Calculated properties

C16 Al$_{2}$Cu, phosphorus-on-aluminum substitution
functional: DFT (PBEsol)
remark: not checked against measurements
relaxation volume ΔV$_{rel}$: -2.4 Å3
biaxial strain coefficient of the formation energy, (001) plane, tensile strain positive: 67 meV/%
slope of defect formation energy vs. axial tensile strain, uniaxial stress in the [100] direction: 22 meV/%